1. tetragonal titanium beryllide: revTPSS cell volume per atom 8 Å^3/atom